DFT results

amorphous SiO2 with 4.1 OH per nm², reaction O-H* + Si(NCO)4 → O-Si(NCO)3* + HNCO at a full inhibitor layer of (dimethylamino)trimethylsilane (bound by SiMe3(NMe2) + H* → SiC3H9* + C2H7N; 2.8 per nm²), less one molecule per cell,, 1.45 nm² cell
functional: r2SCAN+rVV10
remark: one patch of a glass that a learned potential made; the slab has a lower form
partial charge of the reacting O atom at the transition state from Bader analysis: -1.57 e
partial charge of the reacting H atom at the transition state from Bader analysis: 0.62 e
partial charge of the reacting Si atom at the transition state from Bader analysis: 3.31 e
partial charge of the reacting N atom at the transition state from Bader analysis: -1.64 e

a-HfO2 (F coverage: 6.7 nm⁻²), reaction MoO2Cl2 → MoO2Cl* + Cl*, 1.19 nm² of surface per supercell
functional: r2SCAN+rVV10
remark: one patch of a glass that a learned potential made; the slab has a lower form
partial charge of the reacting O atom at the transition state from Bader analysis: -1.35 e
partial charge of the reacting Hf atom at the transition state from Bader analysis: 2.69 e
partial charge of the reacting Mo atom at the transition state from Bader analysis: 2.49 e
partial charge of the reacting Cl atom at the transition state from Bader analysis: -0.53 e